Calculated properties

Within r²SCAN, the sodium strontium zinc oxide Na2SrZn2O4 (C2/m) is found to have a minimum Zn–O interatomic distance of 1.88 Å, a minimum Na–O interatomic distance of 2.36 Å and a minimum Sr–O interatomic distance of 2.48 Å. Ba2NiPtO6 (P-3m1) was studied in r2SCAN+U shifted to the HSE06 gap, where its refractive index at 589 nm (E ⊥ c) equals 2.40 and its refractive index n in the crystallographic c direction at λ = 589 nm equals 2.68. Within r²SCAN, MoMnCo2 intermetallic (Fm-3m) is found to have a net magnetization of 1.69 μ_B/atom. Within HSE06, Hf2VTe6 (C2/m) is found to have a calculated VBM–CBM gap of 0.00 eV. Ni2Pd5 (C2/c) was studied in r²SCAN, where its volume equals 14.0 Å³ per atom. Within r²SCAN, antiperovskite Sc3AlC (Pm-3m) is found to have an elastic stiffness C11 of 234 GPa, an elastic stiffness C12 of 42.1 GPa and an elastic stiffness C44 of 86.9 GPa. the sodium silver zinc chloride Na3Ag3ZnCl8 (R-3m) was studied in r²SCAN, where its Ag 4d orbital occupancy per atom equals 9.9, its band center ε_4d − E_VBM of occupied Ag states equals -1.47 eV, its Zn 3d orbital occupancy per atom equals 10, its band center ε_3d − E_VBM of occupied Zn states equals -5.77 eV, its Cl 3p orbital occupancy per atom equals 5.7 and its band center ε_3p − E_VBM of occupied Cl states equals -2.56 eV. the nickel tin phosphide Ni5SnP (P4/mmm) was studied in r²SCAN, where its bulk modulus K equals 194 GPa. Ti6SiAs2 (P-62m) was studied in r²SCAN, where its ε″ (interband, 3 eV) equals 14 and its ε″ (interband, 5 eV) equals 11. Within r²SCAN, Sc4NiRh2Ag intermetallic (R-3m) is found to have a wavelength at the reflectance minimum of 510 nm and a reflectivity at the bottom of the spectral dip of 29 %. Within r²SCAN, LaAu2Ga2 intermetallic (I4/mmm) is found to have an unscreened free-carrier plasma energy ħω_p of 5.40 eV, a minimum principal-axis bare plasma energy ħω_p,min of 4.12 eV, a lowest plasmon frequency of 13.10 eV, a plasmonic figure of merit −ε′/ε″ at 633 nm of 0.56, a solar absorptance αs (opaque) of 37 % and a T_lum (film thickness 10 nm) of 30 %. Within r²SCAN, CsRb(IO3)2 (Pm) is found to have a Cs 5p orbital occupancy per atom of 6.0, a band center ε_5p − E_VBM of occupied Cs states of -6.25 eV, a Rb 4p orbital occupancy per atom of 6.0, a band center ε_4p − E_VBM of occupied Rb states of -9.01 eV, an I 5p orbital occupancy per atom of 2.3 and a band center ε_5p − E_VBM of occupied I states of -4.97 eV. Within r²SCAN, NiCu2Sn4 intermetallic (C2/m) (remark: metallic, and in good metals electrons carry most of the heat) is found to have a K/μ of 2.14, a longitudinal wave speed cL of 4.21 km/s, a S-wave velocity VS of 2.26 km/s, an average elastic wave velocity vm of 2.52 km/s, a characteristic Debye temperature Θ of 282 K and a minimum phonon thermal conductivity of 0.68 W/(m K). Within r2SCAN+rVV10 shifted to the HSE06 gap, B8P4Br6 (P-1) is found to have a RI at 589 nm (36° from the c axis) of 2.04, a refractive index at 589 nm in a direction 24° from the a axis of 2.09 and an index of refraction at 36° to the b-axis for a wavelength of 589 nm of 2.11. SrMgPd2Zn2 intermetallic (P-3m1) was studied in r²SCAN, where its plasma frequency ωp equals 5.64 eV, its √⟨v_F²⟩ equals 7.93 ×10⁵ m/s, its ρ0λ product equals 13.0 ×10⁻¹⁶ Ω m², its minimum plasma frequency equals 4.05 eV, its largest intraband plasma frequency equals 6.28 eV and its product of resistivity and electron mean free path along the most favourable axis equals 10.8 ×10⁻¹⁶ Ω m². Within r2SCAN shifted to the HSE06 gap, HgB12H12 (C2/c) is found to have a refractive index in the long-wavelength limit of 1.93, an electronic dielectric constant of 3.72, an optical constant n at 589 nm of 1.99, a Δn (long-wavelength limit) of 0.243, an optical anisotropy Δn (589 nm) of 0.303 and an Abbe no. of 19. Within r²SCAN, the lanthanum iron germanide LaFe4Ge6 (I-42m) is found to have a volume of 16.1 Å³ per atom. Na5ReN4 (Pmmn) was studied in r²SCAN, where its volume equals 15.4 Å³ per atom. Within r2SCAN+rVV10, Cs3RbTl2Br6 (C2/m) is found to have an electron effective mass me* at 6° from a of 0.55 m0, an electron effective mass along b of 0.56 m0 and an effective electron mass at 6° to the ab-plane normal of 0.89 m0. Sc8Ge3AsTe4 (R-3m) was studied in r²SCAN, where its ρλ along the worst axis equals 45.1 ×10⁻¹⁶ Ω m². the iron palladium nitride Fe6Pd12N (R-3m) was studied in r²SCAN, where its plasma frequency ωp equals 3.46 eV, its √⟨v_F²⟩ equals 3.54 ×10⁵ m/s, its ρ0λ product equals 18.8 ×10⁻¹⁶ Ω m², its minimum plasma frequency equals 2.97 eV, its largest intraband plasma frequency equals 3.68 eV and its product of resistivity and electron mean free path along the most favourable axis equals 16.5 ×10⁻¹⁶ Ω m². Within r²SCAN, the lithium ytterbium osmium oxide LiYb2OsO6 (P2_1/c) is found to have an E above hull of 0.0 meV atom⁻¹, an E_coh per atom of 5.59 eV per atom, a density ρ of 9.57 g/cc and a SOC-corrected formation energy of -2.533 eV per atom. Within r²SCAN, La2Pd4Zn3Sn intermetallic (P-4m2) is found to have a minimum Pd–Zn interatomic distance of 2.48 Å, a minimum Pd–Sn interatomic distance of 2.63 Å and a minimum La–Pd interatomic distance of 3.28 Å. Within r2SCAN+U shifted to the HSE06 gap, Mg30FeAlO32 (P4/mmm) is found to have a refractive index in the long-wavelength limit of 1.74, an electronic dielectric constant of 3.01, an optical constant n at 589 nm of 1.76, a Δn (long-wavelength limit) of 0.003, an optical anisotropy Δn (589 nm) of 0.004 and a direct-transition absorption onset at α = 1 × 10⁴ cm⁻¹ of 4.85 eV.